DFT results

a learned potential (on structures that it relaxed and DFT didn't) run on LiMg₃ (P6₃/mmc), ion: H, by: interstitial, directions: 3 finished: energy barrier for interstitial hydrogen migration in three dimensions from a machine-learned interatomic potential = 0.27 eV
a learned potential (on structures that it relaxed and DFT didn't) run on LiMg₂In (Fm3̄m), ion: H, by: interstitial, directions: 3 finished: energy barrier for interstitial hydrogen migration in three dimensions from a machine-learned interatomic potential = 0.41 eV